Relaxed structures from a DFT study of interstitial C at the C core of the Lomer edge dislocation in SiC (F-43m)

They can include metastable forms and reference structures, such as a clean host or a free molecule. Learned potentials proposed many of the starting structures, and made any amorphous part.

The defect in the dipole's cell (C281Si280, charge +1, net moment 1 μB), relaxed in r2SCAN:
561
Lattice="15.3561 -15.482 -1.5404 15.3562 15.482 1.5401 0 0 12.3218" pbc="T T T"
Si 15.353 -13.814 0.003
C 16.993 -12.72 0.002
C 13.954 -12.644 0.004
Si 15.757 -9.395 0.002
Si 18.835 -9.437 0.001
Si 12.747 -9.32 0.004
Si 9.731 -9.216 0
C 14.282 -8.266 0.002
C 17.318 -8.302 0.001
C 20.435 -8.344 0
C 8.187 -8.209 0
C 11.271 -8.219 0.001
Si 6.651 -5.17 0.001
Si 9.724 -5.169 0.001
Si 12.729 -5.079 0.001
Si 15.721 -4.994 0.001
Si 18.806 -4.951 0
Si 21.957 -4.87 -0.002
Si 25.131 -4.87 -0.002
C 8.187 -4.184 0.001
C 5.182 -4.066 0.001
C 11.192 -4.066 0.001
C 14.154 -3.911 0.001
C 17.199 -3.863 0
C 20.32 -3.789 -0.002
C 26.768 -3.789 -0.002
C 23.544 -3.675 -0.004
Si 7.042 -1.046 0.001
Si 9.333 -1.046 0.001
Si 4.2 -0.68 0.001
Si 12.174 -0.68 0.001
Si 1.178 -0.585 0.001
Si 15.197 -0.585 0.001
Si 18.231 -0.521 0.002
Si 28.857 -0.521 0.002
Si 21.236 -0.412 -0.016
Si 25.851 -0.411 -0.016
C 15.087 -14.903 1.54
Si 14.096 -11.558 1.546
Si 17.139 -11.627 1.542
C 18.77 -10.555 1.541
C 15.679 -10.486 1.543
C 12.696 -10.369 1.549
Si 8.187 -7.193 1.541
Si 11.271 -7.195 1.542
Si 14.287 -7.199 1.543
Si 17.324 -7.192 1.541
Si 20.434 -7.197 1.54
Si 23.544 -7.197 1.539
C 6.642 -6.187 1.541
C 9.733 -6.187 1.541
C 12.775 -6.126 1.542
C 15.784 -6.085 1.542
C 18.862 -6.072 1.541
C 21.987 -6.022 1.538
Si 8.187 -3.181 1.542
Si 5.256 -3.024 1.542
Si 11.118 -3.024 1.542
Si 14.024 -2.827 1.542
Si 17.066 -2.766 1.544
Si 20.213 -2.675 1.545
Si 26.875 -2.676 1.545
Si 23.544 -2.514 1.515
C 6.774 -2.054 1.542
C 9.601 -2.054 1.542
C 3.942 -1.761 1.541
C 12.433 -1.761 1.541
C 15.441 -1.672 1.541
C 18.516 -1.612 1.541
C 28.571 -1.612 1.541
C 21.693 -1.456 1.526
C 25.394 -1.456 1.526
Si 6.247 1.437 1.541
Si 10.128 1.436 1.541
Si 3.072 1.601 1.542
Si 13.303 1.6 1.542
Si 16.378 1.668 1.543
Si 27.71 1.768 1.55
C 8.187 2.412 1.541
C 4.794 2.659 1.541
C 11.581 2.659 1.541
C 14.738 2.762 1.542
C 17.778 2.838 1.544
C 23.544 3.281 1.519
Si 6.625 5.953 1.54
Si 9.75 5.953 1.54
Si 12.896 6.044 1.541
Si 15.974 6.087 1.542
Si 18.984 6.162 1.544
Si 22 6.266 1.54
C 8.188 7.122 1.54
C 11.296 7.137 1.54
C 14.413 7.18 1.541
C 17.449 7.215 1.542
C 20.46 7.263 1.541
Si 19.002 10.403 1.542
Si 12.925 10.531 1.54
Si 16.01 10.488 1.541
C 14.532 11.619 1.541
C 17.577 11.57 1.541
Si 19.377 1.768 1.55
Si 22.189 2.125 1.61
Si 24.899 2.125 1.611
C 20.65 3.065 1.559
C 26.438 3.065 1.559
Si 15.329 -13.819 3.082
C 13.928 -12.652 3.082
C 16.98 -12.723 3.081
Si 15.756 -9.395 3.083
Si 18.834 -9.438 3.081
Si 12.747 -9.318 3.087
Si 9.729 -9.218 3.081
C 14.282 -8.265 3.085
C 17.317 -8.302 3.082
C 20.435 -8.344 3.08
C 8.187 -8.209 3.081
C 11.27 -8.219 3.081
Si 6.651 -5.17 3.083
Si 9.724 -5.17 3.083
Si 12.729 -5.079 3.083
Si 15.723 -4.993 3.083
Si 18.809 -4.95 3.082
Si 21.961 -4.866 3.075
Si 25.127 -4.867 3.075
C 8.187 -4.185 3.082
C 5.182 -4.067 3.083
C 11.193 -4.067 3.082
C 14.156 -3.912 3.082
C 17.202 -3.863 3.083
C 20.324 -3.789 3.082
C 26.763 -3.789 3.082
C 23.544 -3.664 3.067
Si 7.039 -1.044 3.082
Si 9.335 -1.044 3.082
Si 4.188 -0.679 3.081
Si 12.187 -0.679 3.082
Si 1.144 -0.584 3.082
Si 15.231 -0.584 3.081
Si 18.328 -0.515 3.081
Si 28.759 -0.515 3.081
Si 21.514 -0.36 3.077
Si 25.573 -0.36 3.077
C 5.905 0.377 3.081
C 10.47 0.377 3.081
C 2.812 0.516 3.081
C 13.562 0.516 3.081
C 16.645 0.579 3.08
C 19.737 0.678 3.08
C 27.35 0.678 3.08
C 22.72 1.061 3.077
C 24.367 1.061 3.078
Si 8.187 3.583 3.081
Si 4.917 3.765 3.081
Si 11.458 3.765 3.081
Si 14.592 3.854 3.083
Si 17.635 3.923 3.086
Si 20.582 4.11 3.097
Si 26.506 4.11 3.097
Si 23.544 4.275 3.079
C 6.6 4.791 3.081
C 9.775 4.791 3.081
C 12.961 4.926 3.082
C 16.052 4.996 3.083
C 19.035 5.112 3.089
C 22.011 5.252 3.077
C 25.076 5.252 3.077
Si 11.297 8.285 3.08
Si 14.407 8.289 3.082
Si 17.444 8.283 3.083
Si 20.46 8.287 3.082
C 12.869 9.409 3.081
C 15.947 9.397 3.082
C 18.956 9.355 3.082
C 9.744 9.46 3.078
Si 14.665 12.716 3.084
Si 17.707 12.654 3.083
C 16.29 13.81 3.081
C 15.078 -14.905 4.621
Si 14.085 -11.564 4.622
Si 17.134 -11.63 4.621
C 18.767 -10.556 4.621
C 15.672 -10.489 4.622
C 12.683 -10.379 4.623
Si 8.187 -7.194 4.623
Si 11.27 -7.196 4.623
Si 14.288 -7.198 4.623
Si 17.325 -7.192 4.622
Si 20.435 -7.195 4.619
Si 23.544 -7.196 4.618
C 6.643 -6.187 4.623
C 9.732 -6.187 4.623
C 12.774 -6.127 4.623
C 15.785 -6.084 4.623
C 18.864 -6.072 4.621
C 21.989 -6.02 4.617
Si 8.187 -3.18 4.622
Si 5.254 -3.022 4.622
Si 11.121 -3.022 4.622
Si 14.032 -2.825 4.622
Si 17.084 -2.759 4.621
Si 20.243 -2.663 4.619
Si 26.845 -2.664 4.619
Si 23.544 -2.523 4.614
C 6.773 -2.053 4.622
C 9.602 -2.053 4.622
C 3.936 -1.762 4.622
C 12.439 -1.761 4.622
C 15.454 -1.671 4.621
C 18.546 -1.609 4.62
C 28.541 -1.609 4.62
C 21.759 -1.473 4.613
C 25.329 -1.473 4.613
Si 6.242 1.436 4.622
Si 10.133 1.436 4.622
Si 3.06 1.599 4.622
Si 13.315 1.599 4.622
Si 16.402 1.663 4.622
Si 19.422 1.759 4.624
Si 27.666 1.76 4.624
Si 22.25 2.081 4.627
Si 24.838 2.081 4.627
C 8.187 2.412 4.621
C 4.788 2.658 4.621
C 11.587 2.658 4.621
C 14.751 2.759 4.621
C 17.803 2.83 4.622
C 20.694 3.042 4.624
C 26.393 3.042 4.624
C 23.544 3.312 4.619
Si 6.625 5.954 4.62
Si 9.75 5.953 4.62
Si 12.897 6.044 4.622
Si 15.976 6.087 4.623
Si 18.984 6.164 4.627
Si 22.002 6.264 4.621
C 8.188 7.123 4.62
C 11.296 7.138 4.62
C 14.414 7.18 4.622
C 17.449 7.217 4.625
C 20.461 7.263 4.622
Si 19.002 10.403 4.623
Si 12.922 10.532 4.622
Si 16.008 10.489 4.623
C 14.529 11.619 4.624
C 17.575 11.57 4.623
Si 15.33 -13.819 6.161
C 13.928 -12.653 6.162
C 16.98 -12.723 6.161
Si 15.755 -9.396 6.16
Si 18.834 -9.437 6.16
Si 12.745 -9.321 6.16
Si 9.729 -9.219 6.165
C 14.28 -8.267 6.162
C 17.317 -8.303 6.16
C 20.436 -8.344 6.16
C 8.187 -8.21 6.166
C 11.269 -8.22 6.165
Si 6.651 -5.169 6.163
Si 9.724 -5.169 6.163
Si 12.731 -5.078 6.162
Si 15.727 -4.99 6.162
Si 18.814 -4.946 6.16
Si 21.964 -4.868 6.159
Si 25.123 -4.868 6.159
C 8.187 -4.184 6.162
C 5.181 -4.066 6.162
C 11.194 -4.066 6.162
C 14.159 -3.91 6.162
C 17.208 -3.859 6.161
C 20.332 -3.785 6.159
C 26.755 -3.785 6.159
C 23.544 -3.678 6.157
Si 7.039 -1.043 6.162
Si 9.336 -1.043 6.162
Si 4.184 -0.679 6.162
Si 12.19 -0.679 6.162
Si 1.137 -0.584 6.162
Si 15.238 -0.584 6.162
Si 18.34 -0.515 6.161
Si 28.747 -0.515 6.161
Si 21.537 -0.367 6.158
Si 25.55 -0.367 6.158
C 5.902 0.376 6.162
C 10.472 0.376 6.162
C 2.807 0.515 6.162
C 13.567 0.515 6.162
C 16.653 0.577 6.161
C 19.75 0.673 6.162
C 27.337 0.673 6.161
C 22.724 1.06 6.158
C 24.363 1.06 6.158
Si 8.187 3.583 6.161
Si 4.914 3.765 6.161
Si 11.461 3.765 6.161
Si 14.597 3.852 6.162
Si 17.646 3.918 6.162
Si 20.601 4.096 6.163
Si 26.486 4.096 6.163
Si 23.544 4.281 6.162
C 6.599 4.791 6.161
C 9.775 4.791 6.161
C 12.964 4.925 6.161
C 16.059 4.992 6.162
C 19.048 5.103 6.163
C 22.012 5.257 6.163
C 25.075 5.258 6.163
Si 11.296 8.287 6.16
Si 14.406 8.29 6.162
Si 17.443 8.284 6.164
Si 20.461 8.286 6.163
C 12.867 9.41 6.162
C 15.946 9.398 6.163
C 18.957 9.355 6.163
C 9.742 9.462 6.157
Si 14.647 12.723 6.162
Si 17.699 12.657 6.162
C 16.277 13.811 6.161
C 15.086 -14.903 7.703
Si 14.095 -11.561 7.699
Si 17.139 -11.628 7.7
C 18.77 -10.555 7.7
C 15.678 -10.487 7.7
C 12.692 -10.375 7.701
Si 8.187 -7.192 7.704
Si 11.272 -7.194 7.703
Si 14.288 -7.199 7.701
Si 17.325 -7.192 7.7
Si 20.435 -7.196 7.7
Si 23.544 -7.196 7.7
C 6.642 -6.186 7.703
C 9.733 -6.186 7.703
C 12.775 -6.126 7.702
C 15.785 -6.085 7.701
C 18.863 -6.073 7.699
C 21.989 -6.021 7.7
Si 8.187 -3.179 7.702
Si 5.254 -3.022 7.702
Si 11.121 -3.022 7.702
Si 14.032 -2.825 7.702
Si 17.084 -2.76 7.701
Si 20.242 -2.665 7.698
Si 26.846 -2.665 7.698
Si 23.544 -2.527 7.7
C 6.772 -2.053 7.702
C 9.602 -2.053 7.702
C 3.935 -1.761 7.702
C 12.439 -1.761 7.702
C 15.454 -1.671 7.702
C 18.546 -1.61 7.702
C 28.541 -1.61 7.702
C 21.759 -1.476 7.7
C 25.329 -1.476 7.7
Si 6.242 1.436 7.701
Si 10.133 1.436 7.701
Si 3.06 1.599 7.701
Si 13.315 1.598 7.701
Si 16.402 1.663 7.701
Si 19.421 1.758 7.7
Si 27.666 1.758 7.7
Si 22.25 2.079 7.689
Si 24.838 2.079 7.689
C 8.187 2.412 7.701
C 4.788 2.658 7.701
C 11.587 2.658 7.701
C 14.751 2.759 7.702
C 17.803 2.829 7.702
C 20.695 3.04 7.702
C 26.393 3.04 7.703
C 23.544 3.309 7.704
Si 6.625 5.954 7.7
Si 9.75 5.954 7.7
Si 12.897 6.044 7.7
Si 15.976 6.086 7.701
Si 18.986 6.161 7.701
Si 22.002 6.262 7.705
C 8.188 7.123 7.7
C 11.295 7.138 7.7
C 14.414 7.179 7.701
C 17.451 7.215 7.702
C 20.462 7.262 7.705
Si 19 10.404 7.702
Si 12.917 10.536 7.7
Si 16.004 10.492 7.702
C 14.523 11.623 7.702
C 17.572 11.572 7.702
Si 15.354 -13.815 9.24
C 16.993 -12.72 9.241
C 13.953 -12.645 9.241
Si 15.757 -9.395 9.241
Si 18.835 -9.437 9.241
Si 12.747 -9.32 9.242
Si 9.731 -9.216 9.244
C 14.282 -8.267 9.242
C 17.318 -8.302 9.241
C 20.435 -8.344 9.24
C 8.187 -8.209 9.244
C 11.271 -8.219 9.243
Si 6.651 -5.169 9.242
Si 9.724 -5.169 9.242
Si 12.73 -5.079 9.242
Si 15.723 -4.993 9.24
Si 18.808 -4.951 9.238
Si 21.961 -4.868 9.242
Si 25.126 -4.868 9.242
C 8.187 -4.184 9.242
C 5.182 -4.066 9.242
C 11.193 -4.066 9.242
C 14.156 -3.911 9.241
C 17.202 -3.863 9.239
C 20.323 -3.792 9.235
C 26.764 -3.792 9.235
C 23.544 -3.668 9.247
Si 7.039 -1.044 9.242
Si 9.335 -1.044 9.242
Si 4.188 -0.679 9.242
Si 12.187 -0.679 9.242
Si 1.144 -0.584 9.242
Si 15.231 -0.584 9.242
Si 18.328 -0.516 9.242
Si 28.76 -0.516 9.242
Si 21.514 -0.368 9.236
Si 25.573 -0.368 9.236
C 5.905 0.377 9.242
C 10.47 0.377 9.242
C 2.812 0.516 9.242
C 13.562 0.516 9.242
C 16.645 0.579 9.243
C 19.738 0.676 9.244
C 27.35 0.676 9.244
C 22.722 1.053 9.236
C 24.365 1.053 9.236
Si 8.187 3.583 9.241
Si 4.917 3.765 9.241
Si 11.458 3.765 9.241
Si 14.592 3.854 9.24
Si 17.636 3.921 9.239
Si 20.586 4.104 9.232
Si 26.501 4.104 9.232
Si 23.544 4.27 9.246
C 6.6 4.792 9.241
C 9.774 4.791 9.241
C 12.961 4.926 9.241
C 16.054 4.995 9.241
C 19.039 5.107 9.241
Si 11.296 8.286 9.241
Si 14.406 8.289 9.24
Si 17.443 8.283 9.241
Si 20.459 8.288 9.243
C 12.868 9.409 9.239
C 15.946 9.397 9.241
C 18.956 9.356 9.242
C 9.743 9.461 9.241
Si 14.647 12.722 9.241
Si 17.699 12.657 9.242
C 16.277 13.811 9.242
C 22.012 5.248 9.25
C 25.075 5.248 9.25
Si 22.189 2.111 10.7
Si 24.899 2.111 10.7
C 15.138 -14.9 10.783
Si 14.099 -11.558 10.783
Si 17.142 -11.627 10.782
C 18.772 -10.555 10.782
C 15.68 -10.486 10.782
C 12.693 -10.375 10.783
Si 8.187 -7.192 10.783
Si 11.272 -7.194 10.783
Si 14.288 -7.199 10.782
Si 17.324 -7.193 10.781
Si 20.434 -7.197 10.781
Si 23.544 -7.197 10.781
C 6.642 -6.186 10.783
C 9.733 -6.186 10.783
C 12.775 -6.126 10.782
C 15.784 -6.085 10.782
C 18.862 -6.073 10.78
C 21.987 -6.023 10.781
Si 8.187 -3.18 10.783
Si 5.256 -3.023 10.782
Si 11.118 -3.023 10.782
Si 14.024 -2.827 10.781
Si 17.066 -2.766 10.779
Si 20.212 -2.679 10.771
Si 26.875 -2.679 10.771
Si 23.544 -2.512 10.795
C 6.774 -2.054 10.782
C 9.601 -2.054 10.782
C 3.941 -1.761 10.783
C 12.433 -1.761 10.783
C 15.441 -1.672 10.782
C 18.516 -1.611 10.783
C 28.571 -1.611 10.783
C 21.697 -1.468 10.779
C 25.391 -1.468 10.779
Si 6.247 1.437 10.782
Si 10.128 1.436 10.782
Si 3.072 1.6 10.781
Si 13.303 1.6 10.781
Si 16.377 1.667 10.781
Si 19.373 1.762 10.778
Si 27.714 1.762 10.778
C 8.187 2.412 10.781
C 4.794 2.659 10.782
C 11.581 2.659 10.782
C 14.738 2.762 10.781
C 17.778 2.836 10.781
C 20.654 3.052 10.779
C 26.434 3.052 10.779
C 23.544 3.267 10.806
Si 6.625 5.954 10.781
Si 9.75 5.953 10.781
Si 12.896 6.044 10.781
Si 15.974 6.087 10.781
Si 18.984 6.162 10.782
Si 22 6.266 10.784
C 8.188 7.123 10.781
C 11.296 7.138 10.781
C 14.413 7.179 10.781
C 17.45 7.215 10.782
C 20.46 7.263 10.783
Si 19.001 10.403 10.782
Si 12.923 10.53 10.778
Si 16.008 10.489 10.781
C 14.529 11.619 10.78
C 17.575 11.57 10.782
C 23.543 0.662 12.134
C 5.912 0.378 12.322
C 10.463 0.377 12.323
C 2.831 0.517 12.323
C 13.543 0.517 12.323
C 16.593 0.582 12.323
C 19.591 0.676 12.326
C 27.496 0.676 12.326
C 22.286 1.083 12.349
C 24.801 1.083 12.35
Si 8.187 3.583 12.322
Si 4.918 3.766 12.322
Si 11.457 3.765 12.322
Si 14.589 3.855 12.323
Si 17.632 3.924 12.324
Si 20.587 4.105 12.329
Si 26.501 4.105 12.329
Si 23.544 4.277 12.322
C 6.601 4.791 12.322
C 9.774 4.791 12.322
C 12.959 4.927 12.322
C 16.051 4.996 12.323
C 19.038 5.107 12.323
C 22.011 5.25 12.322
C 25.076 5.25 12.322
Si 11.297 8.285 12.321
Si 14.407 8.289 12.322
Si 17.443 8.283 12.323
Si 20.459 8.288 12.323
C 12.869 9.409 12.321
C 15.947 9.397 12.322
C 18.956 9.356 12.323
C 9.744 9.459 12.321
Si 14.665 12.716 12.32
Si 17.707 12.655 12.322
C 16.29 13.811 12.323
